Calculated properties

When an Al atom occupying a Si lattice site (Al_Si) in Li2SiO3 [Cmc21] (1-in-6 replacement) is calculated with DFT-r2SCAN, the total spin magnetic moment of the cell is 1 μB and the maximum local spin moment is 0.362 μB. When MgLaZn [P-62m] is calculated with DFT-PBEsol, the formation energy from the elements is -0.24 eV/atom. We ran DFT-r2SCAN on a neutral vacant Ge site (Va_Ge) in Cs2GeAs2 [Ibam] (30-atom supercell) and found that its average nearest-neighbor outward relaxation at the defect site is 0.083 angstrom and its greatest distance moved by any host atom is 0.133 angstrom. We ran optB86b-vdW on the (11-20) surface of HgSnBi2 [R-3m] (4.4 Å film) and found that its calculated bandgap energy is 0.00 eV. When Fe2CoPt(100) surface [I-4m2] (3.6 Å thick film) is calculated with DFT-PBEsol, the workfunction is 4.56 eV. We ran DFT-HSE06 on a neutral Mo vacancy in VMo [Fd-3m] (32-atom cell, V-rich) (remark: doubtful: it includes the strain energy of another functional's geometry) and found that its formation enthalpy is 3.82 eV. We ran DFT-PBEsol on B4CO4 [I-4] and found that its elastic constant C13 is 139.7 GPa, its elastic constant C33 is 461.2 GPa, its elastic constant C44 is 278.8 GPa, its Poisson's ratio (Hill) is 0.166, its longitudinal sound velocity vl (polycrystalline) is 12.94 km s⁻¹ and its polycrystalline shear wave velocity is 8.192 km s⁻¹. When GdCr2Si2(100) surface [I4/mmm] (7.6 Å thick film) is calculated with rev-vdW-DF2+U (remark: doubtful: it includes the strain energy of another functional's geometry), the E_surf is 2.12 J/m². We ran DFT-PBEsol on Al2In2SbTe3 [Imm2] and found that its formation energy from the elements is -0.19 eV/atom. We ran DFT (LDA) on CaAuBi(110) surface [F-43m] (4.8 Å thick film) and found that its calculated minimum direct energy gap is 0.149 eV. When Ti substituting for Zr in ZrPdTe4 [P-3m1] (1 in 4) is calculated with PBEsol+DMFT, the long-time d-shell moment in the paramagnet (maximum over sites) is 0.332 μB and the highest instantaneous on-site magnetic moment of the d electrons is 1.589 μB. When CsLiPbSe2(110) surface [C2/m] (8.6 Å thick film) is calculated with DFT (LDA) (remark: doubtful: it includes the strain energy of another functional's geometry), the E_surf is 0.33 J/m². We ran r2SCAN+rVV10 on Rb2LiCoCl6 [P-3m1] and found that its formation energy from the elements is -1.78 eV/atom. We ran DFT-r2SCAN on Nb2Co3Sn [P63/mmc] and found that its near-Fermi-level density of states (DOS, window half-width ≈ 0.4 eV) is 1.261 states/eV per atom. When a neutral O interstitial (O_i) in LiLa2FeO6 [R-3] (40-atom supercell) is calculated with DFT-r2SCAN (remark: not the ground state), the greatest distance moved by any host atom is 0.522 angstrom. We ran DFT-PBEsol on a slab model of the (110) surface of TaNbCrRu (thickness of about 11 Å, with substitution of the outermost Cr by Mn) and found that its workfunction is 4.62 eV. When La3Ru [Pnma] is calculated with DFT-HSE06, the near-Fermi-level density of states (DOS, window half-width ≈ 0.4 eV) is 0.851 states/eV per atom. We ran DFT-PBEsol on Sc4Si2N [I4/mmm] and found that its average volume per atom is 17.6 Å³/atom. When a neutral vacant K site (Va_K) in KAgF4 [I4/mcm] (24-atom supercell) is calculated with DFT-PBEsol, the total spin magnetic moment of the cell is 0.988 μB and the maximum local spin moment is 0.093 μB. We ran DFT-PBEsol on a neutral vacant N site (Va_N) (site 2 of 5) in Zr5V2C2N5 [P1] (vs. pure elements, 28 atoms/cell) (remark: doubtful: the cells may differ in a second way, such as a distortion that only some of them made, so their differences needn't come from the stated change) and found that its formation enthalpy is 2.57 eV. We ran DFT-r2SCAN on PtPd5GeSi2(010) surface [Amm2] (16.7 Å thick film) and found that its average distance from each atom to its closest neighbor is 2.416 angstrom, its film thickness t from the outermost nuclear positions is 15.09 angstrom and its shortest interatomic distance is 2.321 angstrom. When Ir2Co3Ag [P3m1] is calculated with DFT-HSE06, the net magnetization is 1.17 Bohr magnetons per atom. When Cs3IrF6(010) surface [C2/m] (9.6 Å thick film) is calculated with DFT-PBEsol, the E_vac − E_VBM is 3.58 eV. When a Ca atom occupying a Zn lattice site (Ca_Zn) in Cu2ZnSnS4 [I-42m] (1-in-4 replacement) is calculated with PET-OMat-S (machine-learned potential), the substitution energy E_sub is -1.75 eV.